AuAgHg₂ (Fm3̄m) by DFT (PBE) → density of states within about 0.2 eV of the Fermi energy 0.322 states/eV per atom, stiffness matrix element C11 69.33 GPa, stiffness matrix element C12 73.53 GPa, stiffness matrix element C44 17.76 GPa
NiAs-type NiBi by DFT-LDA → density of states within about 0.2 eV of the Fermi energy 0.636 states/eV per atom, average v_F 6.180 10⁵ m/s
simple cubic Si, at 2.5 gigapascals by r2SCAN meta-GGA → density of states within about 0.2 eV of the Fermi energy 0.392 states/eV per atom, average v_F 13.67 10⁵ m/s
TiTaSiGe (Pmmn), (100) plane strained biaxially by -1.2% by r2SCAN meta-GGA → density of states within about 0.2 eV of the Fermi energy 0.429 states/eV per atom, E(ε) − E(0) 3.716 meV per atom, avg. in-plane stress (+ = tension) -2.911 GPa
RuRe₄ (I4/mmm), at 3 gigapascals by LAK → density of states within about 0.2 eV of the Fermi energy 0.828 states/eV per atom
MoNbSi₂ (R3̄m), same cell size and shape as TaNbSi₂ by DFT (PBEsol) → density of states within about 0.2 eV of the Fermi energy 0.927 states/eV per atom, average v_F 3.767 10⁵ m/s
In2Ga2N3As (P3m1), at 2 GPa by DFT-LDA (remark: doubtful: the k-mesh, or the interpolation on it, may be too coarse) → density of states within about 0.2 eV of the Fermi energy 0.203 states/eV per atom
4H-Cu (P6₃/mmc) by LAK → density of states within about 0.2 eV of the Fermi energy 0.301 states/eV per atom
La3InC (Pm-3m) by AM05 → density of states within about 0.2 eV of the Fermi energy 0.755 states/eV per atom
MoWO₅ (Amm2), same cell size and shape as TiWO₅ by DFT (PBEsol) → density of states within about 0.2 eV of the Fermi energy 0.435 states/eV per atom
Fe₃Si (Pm3̄m) by DFT (PBEsol) → density of states within about 0.2 eV of the Fermi energy 0.878 states/eV per atom, average v_F 2.179 10⁵ m/s, spin polarization P close to the Fermi level -50.08 %, stiffness matrix element C11 245.5 GPa, stiffness matrix element C12 190.7 GPa, stiffness matrix element C44 128.2 GPa
TiSe₂, sheet by r²SCAN+SOC → density of states within about 0.2 eV of the Fermi energy 0.176 states/eV per atom